{"compound": "breyite (CaSiO3)", "space_group": "P-1, No. 2", "observed": "CaSiO3 (perovskite, Pm-3m): bulk modulus = 246 GPa (from high-pressure compression data, K0' = 4, not quenchable)", "method": "r2SCAN+rVV10", "B_0 [GPa]": 87}
{"compound": "Pd6S", "space_group": "P2_1/c, No. 14", "method": "r2SCAN meta-GGA", "heat of formation [eV per atom]": -0.1}
{"compound": "Sb4Te3S3", "space_group": "R3m, No. 160", "method": "HSE06 hybrid DFT", "theoretical minimum direct band gap [eV]": 0.49}
{"compound": "Mg3ZnO4", "space_group": "Pm-3m, No. 221", "system": "temperature: 300, grain: 20, mass of: Zn, mass: 24.3", "method": "Boltzmann equation in the hybrid HSE06, with Zn's mass set to 24.3", "κ_l,avg (grain size 20 nm, T = 300 K, BTE/HSE06, mass of one species changed) [W/m-K]": 13.17}
{"compound": "Zr4C3O", "space_group": "Cmmm, No. 65", "method": "phonons alone in r2SCAN, at 300 K", "conduction-electron mean free path at 300 K calculated with r2SCAN plus any correction for spin-orbit interaction [nm]": 9.3, "resistivity due to electron-phonon scattering at 300 K [μΩ cm]": 17.43}
{"compound": "Zn3TeSe2", "space_group": "Cc, No. 9", "system": "gap: own, wavelength: 589, thickness: 500", "method": "r2SCAN meta-GGA", "theoretical absorption onset offset E_onset − E_g [eV]": 0.07, "theoretical Kane energy parameter of the lowest vertical band-to-band transition [eV]": 4.15, "n(589 nm)": 2.76, "Δn at 589 nm": 0.011}
{"compound": "ilmenite-type ZnSnO3", "space_group": "R-3", "method": "Boltzmann equation in the hybrid HSE06", "off-diagonal share of the lattice thermal conductivity at 300 K in an HSE06 BTE calculation [%]": 5.88, "ratio of κ_L along the most conductive direction to that along the least conductive at 300 K (Boltzmann transport, HSE06)": 1.45, "HSE06 Boltzmann-transport lattice thermal conductivity κ_l along the poorest-conducting direction at 300 K [W/m-K]": 4.75, "mean phonon Γ/ω (HSE06, 300 K) [%]": 2.4, "orientation-averaged phonon thermal conductivity at 300 K calculated with the HSE06 hybrid functional [W/m-K]": 6.17}
{"compound": "Al2WO6", "space_group": "P4_2/mnm, No. 136", "system": "temperature: 300, grain: 20, mass of: W, mass: 96.0", "method": "Boltzmann equation in the hybrid HSE06, with W's mass set to 96", "κ_l,avg (grain size 20 nm, T = 300 K, BTE/HSE06, mass of one species changed) [W/m-K]": 6.07}
{"compound": "V3B4", "space_group": "Immm", "method": "r2SCAN meta-GGA", "r2SCAN λ⟨ω²⟩ with spin-orbit correction where applied [meV²]": 724, "Allen-Dynes logarithmic average frequency ω_ln (r2SCAN, any SOC correction included) [meV]": 43.1}
{"compound": "LaCu3Se3", "space_group": "P-31m, No. 162", "method": "HSE06 hybrid DFT", "heat of formation [eV per atom]": -1.0}
{"compound": "In2Ga", "space_group": "I4/mcm, No. 140", "method": "isotropic Eliashberg theory in r2SCAN", "isotropic Eliashberg T_c (r2SCAN, SOC-corrected where applicable) [K]": 5.9}
{"compound": "La2O2(O2)", "space_group": "C2/m, No. 12", "method": "r2SCANh", "ε_∞": 3.89, "frequency of the lowest Γ-point optical mode [cm⁻¹]": 103, "highest phonon frequency at Γ with the non-analytical term correction [cm⁻¹]": 911}
{"compound": "Hf2NbSi2", "space_group": "P4/mbm, No. 127", "method": "the bands' velocities (r2SCAN, with PBEsol's spin-orbit correction)", "plasma frequency (r2SCAN, with any SOC correction) [eV]": 3.61}
{"compound": "Ti4MoTe4", "space_group": "I4/m", "system": "wavelength: 633, thickness: 10", "method": "PBEsol, for the best-conducting or the mean polarisation", "remark": "above a zero of ε1 at 0.19 eV that is too damped to count", "energy ħω_pl of the lowest plasma resonance (highest-conductivity or mean polarisation) [eV]": 18.64}
{"compound": "InCrCl6", "space_group": "C2, No. 5", "method": "HSE06 hybrid DFT", "theoretical minimum direct band gap [eV]": 4.34}
{"compound": "Ag2ZnSiTe4", "space_group": "I-4", "method": "strained cells' levels (r2SCAN, without spin-orbit coupling)", "conduction-band deformation potential [eV]": 5.7}
{"compound": "Hf2N(111)", "space_group": "Pnnm, No. 58", "method": "r2SCAN meta-GGA", "surface energy σ [J m⁻²]": 2.2}
{"compound": "Ti2InC MAX phase(10-10)", "method": "r2SCAN meta-GGA", "WF [eV]": 4.1}
{"compound": "La4Cu3Sb8", "space_group": "I-42m", "system": "(102) surface", "method": "r2SCAN meta-GGA", "surface energy σ [J m⁻²]": 0.8}
{"compound": "In4Te3", "space_group": "Pnnm", "method": "AMSET without the carriers' screening of phonons (r2SCAN's bands fitted to HSE06's, with spin-orbit coupling)", "Fröhlich scattering fraction for electrons in the impurity-free crystal at 300 K [%]": 98, "AMSET peak σS² along the most favourable axis divided by σS² along the least favourable axis at equal n-type doping and 300 K": 1.6, "(S²σ)_max along the best-performing axis (n-type, T = 300 K, AMSET) [μW/(cm K²)]": 6.1, "n-type electrical conductivity from AMSET at a carrier density of 10¹⁹ cm⁻³ and T = 300 K [S/cm]": 424, "μ_e (n = 10¹⁹ cm⁻³, 300 K, AMSET) [cm²/(V s)]": 264}
{"compound": "Mg13Ir3(0001)", "space_group": "R-3c, No. 167", "method": "r2SCAN meta-GGA", "surface energy σ [J m⁻²]": 1.0}
{"compound": "Hf2Fe3Si", "space_group": "P63/mmc", "method": "r2SCAN meta-GGA", "net magnetic moment μ [Bohr magnetons per atom]": 0.7}
{"compound": "alpha-Ag3VO4(11-1)", "method": "r2SCAN meta-GGA", "ionisation energy [eV]": 5.8}
{"compound": "MnFeB(20-1)", "space_group": "C2/m, No. 12", "method": "r2SCAN meta-GGA", "surface energy σ [J m⁻²]": 2.4}
{"compound": "In2TeSe4", "space_group": "I4/m, No. 87", "method": "derived from AMSET without the carriers' screening of phonons (r2SCAN's bands fitted to HSE06's, with spin-orbit coupling), and from the phonons' Boltzmann equation (r2SCAN+rVV10)", "peak n-type ZT at 300 K with the calculated lattice thermal conductivity": 0.076}
{"compound": "SrLaZn10", "space_group": "Pmmm, No. 47", "method": "r2SCAN, from the optical spectrum", "plasma frequency of the Drude term [eV]": 4.71}
{"compound": "AcPd2Si2", "space_group": "C2/c, No. 15", "method": "r2SCAN meta-GGA", "net magnetic moment μ [Bohr magnetons per atom]": 0.0}
{"compound": "Tl2MnSnTe4", "space_group": "I-42m", "method": "r2SCAN+rVV10, with PBEsol+U's ε∞", "highest phonon frequency at Γ with the non-analytical term correction [cm⁻¹]": 203, "maximum refractive index n over all polarization directions": 3.79}
{"compound": "Hf3MoZn2", "space_group": "P-3m1, No. 164", "method": "r2SCAN meta-GGA", "B_0 [GPa]": 136}
{"compound": "Cu2InAlS4", "space_group": "I-42m", "method": "r2SCAN meta-GGA", "net magnetic moment μ [Bohr magnetons per atom]": 0.0}
{"compound": "Sb3O7F", "space_group": "Cmmm, No. 65", "method": "r2SCAN+rVV10", "V/N [Å3/atom]": 12}
{"compound": "chalcopyrite AgAlTe2", "method": "Boltzmann equation in r2SCAN+rVV10", "coherence fraction κ_C/(κ_P + κ_C) at 300 K from r2SCAN BTE calculations [%]": 5.58, "κ_ph anisotropy ratio (max/min, 300 K, r2SCAN-BTE)": 1.11, "minimum principal component of κ_ph(300 K) from the BTE at the r²SCAN level [W/m-K]": 1.43, "mean phonon Γ/ω (r2SCAN+vdW, 300 K) [%]": 2.7, "mean κ_lat at T = 300 K obtained by solving the phonon Boltzmann equation with r2SCAN force constants [W/m-K]": 1.53}